MgNi2Si2 [I4/mmm], (100) surface, 5.7 Å film / MACE-MPA-0 (machine-learned potential) / surface energy: 1.27 J/m2
Nb2B3 [Cmcm], (001) surface, 6.2 Å film / r2SCAN+SOC (remark: doubtful: it includes the strain energy of another functional's geometry) / surface energy: 3.18 J/m2
SrLa5Ag6 [Cmmm], (100) facet, film thickness 8.0 Å / MACE-MPA-0 (machine-learned potential) / surface energy: 0.66 J/m2
Ta3W2Mo [Cmmm], (010) facet, film thickness 6.8 Å / DFT-PBEsol / surface energy: 3.17 J/m2
SrCoSeO6 [P312], (11-20) surface, 9.7 Å film / r2SCAN+rVV10 (remark: doubtful: it includes the strain energy of another functional's geometry) / surface energy: 0.89 J/m2
BaSrSbI [R3m], (11-20) facet, film thickness 7.3 Å / DFT-HSE06 / surface energy: 0.53 J/m2
Hf4FePt [P4/mcc], (101) facet, film thickness 8.3 Å / DFT-HSE06 (remark: doubtful: it includes the strain energy of another functional's geometry) / surface energy: 1.95 J/m2
CsCaMnCl6 [C2], (100) facet, film thickness 3.5 Å / DFT-HSE06 / surface energy: 0.14 J/m2
TaMoO4 [I4_1md], (100) facet, film thickness 10.3 Å / PET-OMat-S (machine-learned potential) / surface energy: 1.06 J/m2
Ta3W2Mo3 [Immm], (010) facet, film thickness 4.5 Å / DFT (LDA) (remark: doubtful: it includes the strain energy of another functional's geometry) / surface energy: 3.40 J/m2
Zn2SeTe [Cm], (010) surface, 10.4 Å film / DFT-r2SCAN / surface energy: 0.34 J/m2
RhAg8 [I4/mmm], (001) facet, film thickness 8.1 Å / r2SCAN+SOC (remark: doubtful: it includes the strain energy of another functional's geometry) / surface energy: 1.14 J/m2
Nb5Te4 [I4/m], (101) surface, 3.4 Å film / DFT-PBEsol / surface energy: 1.26 J/m2
Cu2SiS3 [Fdd2], (010) facet, film thickness 5.5 Å / r2SCAN+D3(BJ)-ATM (remark: doubtful: it includes the strain energy of another functional's geometry) / surface energy: 0.59 J/m2
barium metagermanate [P2_12_12_1], (100) facet, film thickness 4.6 Å / SevenNet-l3i5 (machine-learned potential) / surface energy: 0.47 J/m2
V2Al3 [P4_132], (001) facet, film thickness 11.6 Å / DFT (LDA) (remark: doubtful: it includes the strain energy of another functional's geometry) / surface energy: 1.87 J/m2